Computed values

| Compound | Space group | Theory | Percent change of axes for 1 percent of volume (a) | Percent change of axes for 1 percent of volume (c) |
|---|---|---|---|---|
| wurtzite BP | P63mc | r²SCAN | 0.34 | 0.33 |
| Al3NiY3Ge2 | P-62m | r²SCAN | 0.38 | 0.25 |